First-principles data

## glassy AlF3, reaction Al* + 3 F* + Al(CH3)3(g) → Al vacancy + AlF2(CH3)(g) + AlF(CH3)2(g) at a top Al atom (originally bonded to 5 F), 1.39 nm² cell
rev-vdW-DF2//r²SCAN+rVV10 results
remark: r2SCAN+rVV10 missed its lab check on which materials etch; one site of one small amorphous model
total reaction energy per atom removed: 3.25 eV